Calculated properties

[HSE] copper monobromide (space group P6222, No. 180): calculated bandgap = 1.70 eV [experiment: CuBr (zinc blende, F-43m): band gap 2.91 eV (300 K)]